SrInAlF6 in P312, #149; HSE06+BSE; binding energy of the lowest direct exciton: 1.200 eV; energy of the lowest bright exciton: 3.961 eV; refractive index at 589 nm with excitons: 1.751